Computed values

Co1 P1 Te1 [Pca2_1], (100) surface, 11.6 Å film by PBEsol → surface energy σ 1.0 J m-2
Mo3 Ti4 [C2/m], (110) surface, 8.0 Å film by MS-PBEl (remark: doubtful: it includes the strain energy of another functional's geometry) → surface energy σ 2.3 J m-2